First-principles data

| formula | system | method | remark | log10 of the uptake rate on Cu(111) over that on SiOCH (250 °C) | log10 of the uptake rate on Cu(111) over that on SiOCH (350 °C) |
|---|---|---|---|---|---|
| bare Cu(111) versus methylated amorphous SiO<sub>2</sub> (a model of SiOCH), with 2.8 Si-CH<sub>3</sub> and 1.4 OH per nm² | initial uptake of bis(ethylcyclopentadienyl)ruthenium after the inhibitor tris(dimethylamino)(methyl)silane (100 Pa; a layer with a one-molecule gap in each cell wherever it stays, which leaves SiOCH with none), p<sub>precursor</sub> = 10 Pa | transition-state theory on r²SCAN+rVV10 (no better than guessing on published processes) | this method missed its lab check on sticking probabilities; first steps on ideal surfaces, not a film's selectivity; one patch of a glass that a learned potential made; the slab may have a lower form; this approach missed its lab check on selectivity; uptake on Cu(111) may be too high; uptake on SiOCH may be too high | 15.8 | 12.6 |